Crystal; Space group; Theory; Remark; Energy of mixing from SrMgSi4 and SrMgAl4 in the P6/mmm structure [meV/atom]
SrMgAl3Si; P3m1; vdW-DF2; doubtful; -47.74